Calculated properties

According to RPBE-D3//r2SCAN+rVV10, Si2Cl6 adsorbed on 4H-SiC(0001), with one H on each top Si atom (coverage 1.02 per nm², intact) (remark: not checked against measurements) has a ΔE_ads (negative means binding) of -0.39 eV.
According to r2SCAN+rVV10 on rescaled rev-vdW-DF2 geometries, one Ge atom filling a single Sc vacancy 0.2 Å beneath the Al/Sc-terminated (111) facet of Al3Sc (remark: the same calculation in rev-vdW-DF2 missed its lab check on pure metals) has an energy to replace one scandium atom with germanium using the elemental solids as reservoirs of 2.23 eV and a segregation energy relative to the equivalent site 4.9 Å below the surface (negative if this site is favored) of -1.15 eV.
According to DD-RSH-CAM, B_O in ordered Hf0.5Zr0.5O2 (P-1) (ordered alloy, Wyckoff position 2i with 1 Hf, 2 Zr and 1 O neighbors at an average distance of 2.20 Å) has a d_min(B–O), q = -1 of 1.53 Å, a magnitude of the B displacement from its lattice site for defect charge -1 of 1.23 Å, a d_min(B–Zr), q = -3 of 2.15 Å and a magnitude of the B displacement from its lattice site for defect charge -3 of 0.92 Å.
At the rev-vdW-DF2 level, a 3-layer stack of α-In2Se3 (fourfold side down) in AbBcA BcCaB CaAbC stacking (stacking order: bottom → top, anions: uppercase) (remark: not checked against measurements) shows an a (fixed at the monolayer value) of 4.057 Å.
At the r²SCAN level, an O atom (bonded to 1 In, 2 Ga and 1 Zn; 2.98 Å from the defect) at an O vacancy holding one H (charge -1; as H on metal; the missing O was bonded to 2 In and 1 Ga; nearest metals Ga at 1.7 Å, In at 2.1 Å, Zn at 2.7 Å, In at 3.4 Å and Zn at 3.5 Å) in amorphous mixed oxide of indium, gallium and zinc in the atomic proportions 4:2:3 (remark: not checked against measurements; a learned potential made the glass; it may ionize in a larger cell; metals trap two of the electrons, and in HSE06 such forms are almost never as stable as charge +1; includes a lasting rearrangement of the glass; without the cell's charged background, about 0.2 eV higher per unit of positive charge; with the core hole its sign may differ) shows an initial-state oxygen 1s core-electron binding energy minus its mean value in the film without defects of 0.34 eV and an O 1s BE shift (initial state only, same atom, defective minus pristine) of 0.02 eV.
According to PBEsol on HSE06 geometries, Ge on Si's site next to interstitial Si in diamond cubic Si (Fd-3m) (charge +1, spin 1/2, about Cs symmetry, nucleus: Si with 4 Si at 2.35 to 2.46 Å and 1 Ge at 2.43 Å, 2.42 Å from the atom with the most spin) (remark: this charge is never the stable one) has a Voronoi atomic spin population ρ of 0.033 electrons.
At the r2SCAN+rVV10 level, the band of the rock of CH2 bonded to C and N (mixed with the rock of CH3 bonded to C; 2 modes per cell) at the reacting site after the step O-H* + O-Hf(NEtMe)3* → (O)2Hf(NEtMe)2* + HNEtMe (earlier: Hf(NEtMe)4 binds at O-H and loses NEtMe as HNEtMe) on amorphous SiO2 with a surface OH density of 4.1 nm⁻² (cell area 1.5 nm²) (remark: one small patch, and a learned potential made the glass; the product may have lower forms) shows a relative contribution of the named vibration to the band of 47 %.
At the r2SCAN+rVV10 level, a Cl atom (in Cl3Hf; bonded to Hf, and to Hf of the surface; Cl-Hf 2.50 Å, Cl-surface Hf 2.69 Å) of the adsorbed product of the step O-H* + HfCl4 → O-HfCl3* + HCl on hydroxyl-covered monoclinic HfO2(-111) with OH densities of 2.3 nm⁻² (terminal) and 2.3 nm⁻² (bridging) (adsorbate coverage of 0.76 per nm²) (remark: the product may have lower forms) shows a z − z(top heavy atom of the adsorbate-free surface) of 1.0 Å.
According to transition-state theory on optB88-vdW//r2SCAN+rVV10, the reaction [C2H3O2]* + MoO2Cl2 → Cl* + [C2H3O2]MoO2Cl* at a full inhibitor layer of acetic acid (bound by AcOH → C2H3O2* + ½ H2; 6.7 per nm²) on clean Cu(111) (cell footprint 1.48 nm², gas pressure set to 10 Pa) (remark: not checked against measurements; from a constrained structure, not a true saddle; the top may be a constrained point on the way into the layer; with estimated vibrations) has a log10 of the first-order rate constant for reaction of the adsorbed species, in s⁻¹, at 400 °C of 8.0.
According to r2SCAN+rVV10, a slab model of the orthorhombic Pbcn ZrO2 (100) surface (free-standing, 8 cation layers) (indices in the a, b, c = 5.0, 5.6, 5.2 Å setting, adsorbate-free) (remark: the same calculation in HSE06 missed its lab check; the Pbcn crystal isn't quite a minimum; it may have no barrier to the lower form; only metastable; the k-mesh can miss a band edge) has an ionisation potential from the bulk valence band maximum averaged over the two faces of 8.04 eV.
According to B2GP-PLYP-D3(BJ)//ωB97X-D3(BJ), the electron-attachment-induced cleavage of vapor-phase TeO2F into neutral TeO2 and the atomic fluorine anion (remark: not checked against measurements) has a thermochemical onset at 0 K of -1.17 eV.
At the r2SCAN+rVV10 level, the reaction BuSH → C4H9S* + H* (by C-H scission; BuSH = butanethiol) on clean Pt(111) (1.07 nm² supercell) (remark: its electronic state is in doubt) shows an atoms-in-molecules (AIM) charge of the reacting Pt atom at the transition state of 0.03 e, an atoms-in-molecules (AIM) charge of the reacting C atom at the transition state of -0.08 e and an atoms-in-molecules (AIM) charge of the reacting H atom at the transition state of 0.08 e.
According to r²SCAN, a Ga atom (neighbours O at 1.90, 1.94, 2.02 and 2.15 Å; H at 1.56 Å; nearest metal Ga at 2.95 Å; 1.56 Å from the defect) at an O vacancy holding one H (charge -1; as H on metal; the missing O was bonded to 2 Ga and 1 Zn; nearest metals Ga at 1.9 Å, Zn at 2.5 Å, Ga at 2.9 Å, Ga at 3.1 Å and In at 3.6 Å) in amorphous InGaZnO4 (remark: not checked against measurements; a learned potential made the glass; metals trap two of the electrons, and in HSE06 such forms are almost never as stable as charge +1; includes a lasting rearrangement of the glass; without the cell's charged background, about 0.2 eV higher per unit of positive charge; with the core hole its sign may differ) has an initial-state gallium 1s core-electron binding energy minus its mean value in the film without defects of -0.07 eV and a Ga 1s BE shift (initial state only, same atom, defective minus pristine) of 0.04 eV.
According to r2SCAN+rVV10, Ta(NMe2)5 adsorbed on hydroxylated α-Al2O3(0001), with 15.3 bridging OH per nm² (molecular adsorption, coverage 0.73 nm⁻²) (remark: not checked against measurements) has a ΔE_ads (negative means binding) of -0.90 eV.
According to r2SCAN+rVV10, wurtzite-structure Al0.67Sc0.33N with 6.25% cation-site occupancy by titanium and 2.08% charge-compensating metal-site vacancies (zero stress, single Al28Sc16Ti3N48 SQS, lowest-energy unconstrained switching path found, 48 f.u. reversed) has a volume per cation at the transition state of 22.05 Å3, a c/a ratio at the transition state of 1.247 and a calculated E_gap (at the transition state) of 1.6 eV.
According to DFT-LDA, (Mg, Ti) co-doped layered hexagonal Al0.67Sc0.33N with 2.08% Mg and 2.08% Ti on the cation sites, layers held flat (fully relaxed, single Al30Sc16TiMgN48 SQS) (remark: not checked against measurements) has a unit-cell parameter a of 3.416 Å and a lattice constant c of 4.233 Å.